DFT results

We ran hybrid DFT (HSE06) on a (1 0 1) slab of Ti3WNi2 intermetallic [P4/mmm] (film 11.7 angstroms in thickness) and found that its work function is 4.05 eV.